Computed values

MEAM (force field) gives Fe3 Mn1 (Pm-3m) an isotropic aggregate VP of 5.397 km/s, an isotropic aggregate VS of 2.445 km/s and a Debye temperature derived from elastic moduli of 359.4 K.